First-principles data

When a Zn atom (bonded to 4 O; to 3 O without the defect; 2.62 Å from the defect) at an O vacancy (charge +2; the missing O was bonded to 1 Ga and 2 Zn; nearest metals Zn at 1.9 Å, Ga at 2.1 Å, Zn at 2.6 Å, Zn at 2.8 Å and Zn at 3.3 Å) in amorphous form of InGaZnO4 is calculated with r2SCAN (remark: such values missed their lab check; a learned potential made the glass), the electric quadrupole interaction constant C_Q(⁶⁷Zn) is -29.7 MHz and the quadrupolar asymmetry is 0.47.

When a Zn atom (bonded to 4 O at 1.91 to 1.99 Å) in amorphous indium gallium zinc oxide with an atomic ratio of In:Ga:Zn = 3:1:2 (defect-free, quenched sample 2) is calculated with r²SCAN with semicore states (remark: such values missed their lab check; a learned potential made the glass), the electric quadrupole interaction constant C_Q(⁶⁷Zn) is -19.7 MHz.

When a Zn atom (bonded to 4 O; 3.99 Å from the defect) at an O vacancy holding two H (charge 0; as two H on metals; the missing O was bonded to 2 Ga and 1 Zn; nearest metals Ga at 1.7 Å, Zn at 1.9 Å, Ga at 2.9 Å, Zn at 3.4 Å and Zn at 3.6 Å) in a-GaZnO (Ga:Zn = 1:5) is calculated with r2SCAN (remark: such values missed their lab check; a learned potential made the glass; includes a lasting rearrangement of the glass), the electric quadrupole interaction constant C_Q(⁶⁷Zn) is 26.5 MHz and the quadrupolar asymmetry is 0.47.

We ran r2SCAN on a Zn atom (bonded to 4 O; 3.12 Å from the defect) at an O vacancy holding one H (charge +1; as H on metal; the missing O was bonded to 2 In and 2 Zn; nearest metals In at 2.1 Å, Zn at 2.2 Å, In at 2.5 Å, Zn at 2.7 Å and Zn at 2.7 Å) in a-InZnO (In:Zn = 1:3) (remark: such values missed their lab check; a learned potential made the glass; the sign means little, as η is near 1) and found that its electric quadrupole interaction constant C_Q(⁶⁷Zn) is 19.3 MHz and its quadrupolar asymmetry is 0.95.

When a Zn atom (bonded to 4 O; 1.82 Å from the defect) at an O vacancy (charge +2; the missing O was bonded to 1 In and 3 Zn; nearest metals Zn at 1.8 Å, Zn at 2.4 Å, Zn at 2.5 Å, Zn at 2.9 Å and In at 3.2 Å) in amorphous indium gallium zinc oxide with an atomic ratio of In:Ga:Zn = 5:1:6 is calculated with r2SCAN (remark: such values missed their lab check; a learned potential made the glass), the electric quadrupole interaction constant C_Q(⁶⁷Zn) is 12.4 MHz and the quadrupolar asymmetry is 0.66.

We ran HSE06 on r²SCAN geometries on a Zn atom (bonded to 4 O and 1 H; to 4 O without the defect; 1.88 Å from the defect) at interstitial H (charge -1; as H on metal; nearest metals Zn at 1.7 Å, Zn at 1.9 Å, Zn at 2.3 Å, Zn at 2.8 Å and Zn at 3.0 Å) in amorphous Ga-Zn oxide (Ga:Zn = 1:1) (remark: such values missed their lab check; a learned potential made the glass; usually not the lowest form at this charge; includes a lasting rearrangement of the glass) and found that its electric quadrupole interaction constant C_Q(⁶⁷Zn) is -14.4 MHz.

We ran HSE06 on r²SCAN geometries on a Zn atom (bonded to 4 O; 3.23 Å from the defect) at interstitial H (charge -1; as a hydroxyl; nearest metals Zn at 2.4 Å, Ga at 2.4 Å, Zn at 2.6 Å, Ga at 2.9 Å and Zn at 3.2 Å) in amorphous indium gallium zinc oxide with an atomic ratio of In:Ga:Zn = 1:3:6 (remark: such values missed their lab check; a learned potential made the glass; it may ionize in a larger cell; metals trap two of the electrons, and in HSE06 such forms are almost never as stable as charge +1) and found that its electric quadrupole interaction constant C_Q(⁶⁷Zn) is 28.7 MHz.

We ran r²SCAN with semicore states on a Zn atom (bonded to 4 O at 1.95 to 2.02 Å) in amorphous indium gallium zinc oxide with an atomic ratio of In:Ga:Zn = 1:1:4 (defect-free, quenched sample 3) (remark: such values missed their lab check; a learned potential made the glass) and found that its electric quadrupole interaction constant C_Q(⁶⁷Zn) is 16.8 MHz.

When a Zn atom (bonded to 4 O at 1.97 to 2.02 Å) in amorphous indium gallium zinc oxide with an atomic ratio of In:Ga:Zn = 1:1:2 (defect-free, quenched sample 5) is calculated with LAK on r²SCAN geometries (remark: such values missed their lab check; a learned potential made the glass), the electric quadrupole interaction constant C_Q(⁶⁷Zn) is -10.8 MHz.

When a Zn atom (bonded to 4 O at 1.98 to 2.13 Å) in amorphous In-Zn oxide (In:Zn = 1:5) (defect-free, quenched sample 1) is calculated with HSE06 on r²SCAN geometries (remark: such values missed their lab check; a learned potential made the glass), the electric quadrupole interaction constant C_Q(⁶⁷Zn) is 21.5 MHz.

We ran LAK on r²SCAN geometries on a Zn atom (neighbours O at 1.94, 1.95 and 2.14 Å; H at 1.67 Å; nearest metal Ga at 3.02 Å; 1.67 Å from the defect) at an O vacancy holding one H (charge +1; as H on metal; the missing O was bonded to 1 In, 1 Ga and 2 Zn; nearest metals Ga at 1.8 Å, Zn at 1.9 Å, In at 2.4 Å, Zn at 2.6 Å and Ga at 3.6 Å) in amorphous indium gallium zinc oxide with an atomic ratio of In:Ga:Zn = 1:3:2 (remark: such values missed their lab check; a learned potential made the glass) and found that its electric quadrupole interaction constant C_Q(⁶⁷Zn) is -18.4 MHz and its quadrupolar asymmetry is 0.87.

When a Zn atom (bonded to 4 O at 1.97 to 2.05 Å) in a-InZnO (In:Zn = 1:1) (defect-free, quenched sample 1) is calculated with HSE06 on r²SCAN geometries (remark: such values missed their lab check; a learned potential made the glass), the electric quadrupole interaction constant C_Q(⁶⁷Zn) is 29.9 MHz.

When a Zn atom (bonded to 4 O; 3.41 Å from the defect) at an O vacancy holding one H (charge -1; as H on metal; the missing O was bonded to 2 In and 1 Zn; nearest metals Zn at 1.8 Å, In at 2.1 Å, In at 2.3 Å, In at 3.3 Å and In at 3.4 Å) in amorphous indium gallium zinc oxide with an atomic ratio of In:Ga:Zn = 2:1:3 is calculated with LAK on r²SCAN geometries (remark: such values missed their lab check; a learned potential made the glass; metals trap two of the electrons, and in HSE06 such forms are almost never as stable as charge +1; includes a lasting rearrangement of the glass), the electric quadrupole interaction constant C_Q(⁶⁷Zn) is 21.2 MHz.

When a Zn atom (bonded to 5 O at 1.94 to 2.08 Å) in amorphous indium gallium zinc oxide with an atomic ratio of In:Ga:Zn = 2:2:1 (defect-free, quenched sample 7) is calculated with r²SCAN with semicore states (remark: such values missed their lab check; a learned potential made the glass), the electric quadrupole interaction constant C_Q(⁶⁷Zn) is 19.6 MHz.

When a Zn atom (bonded to 4 O; 3.44 Å from the defect) at an O vacancy (charge 0; the missing O was bonded to 2 In and 2 Zn; nearest metals In at 2.0 Å, Zn at 2.0 Å, Zn at 2.1 Å, In at 2.4 Å and Zn at 3.4 Å) in amorphous In-Zn oxide (In:Zn = 1:2) is calculated with r2SCAN (remark: such values missed their lab check; a learned potential made the glass; it may ionize in a larger cell), the electric quadrupole interaction constant C_Q(⁶⁷Zn) is 16.8 MHz and the quadrupolar asymmetry is 0.83.

When a Zn atom (bonded to 3 O; to 4 O without the defect; 2.58 Å from the defect) at an O vacancy (charge 0; the missing O was bonded to 2 In and 2 Zn; nearest metals In at 2.0 Å, In at 2.2 Å, Zn at 2.6 Å, Zn at 3.1 Å and In at 3.7 Å) in amorphous indium gallium zinc oxide with an atomic ratio of In:Ga:Zn = 2:1:2 is calculated with HSE06 on r²SCAN geometries (remark: such values missed their lab check; a learned potential made the glass; it may ionize in a larger cell; the sign means little, as η is near 1), the electric quadrupole interaction constant C_Q(⁶⁷Zn) is -46.5 MHz.

We ran LAK on r²SCAN geometries on a Zn atom (neighbours O at 1.91, 1.94, 1.96 and 2.15 Å; nearest metal Ga at 2.90 Å; 3.14 Å from the defect) at an O vacancy (charge +2; the missing O was bonded to 3 Ga; nearest metals Ga at 2.0 Å, Ga at 2.1 Å, Ga at 2.2 Å, Zn at 2.7 Å and Zn at 3.1 Å) in amorphous indium gallium zinc oxide with an atomic ratio of In:Ga:Zn = 1:2:1 (remark: such values missed their lab check; a learned potential made the glass) and found that its electric quadrupole interaction constant C_Q(⁶⁷Zn) is 27.8 MHz and its quadrupolar asymmetry is 0.58.